First-principles data

compound  space group  method  remark  maximum zone-center phonon frequency (no LO-TO splitting) [cm⁻¹]
Cd3F2Br4  I4/mmm  DFT (LDA)  without LO-TO splitting  546
CdInAlO4  R3m  SevenNet-l3i5+D3(BJ) (machine-learned potential)  without LO-TO splitting  669
WGeSi  I4mm  DFT-PBE  without LO-TO splitting  358
NaBiF4  R-3m  DFT-PBE  without LO-TO splitting  414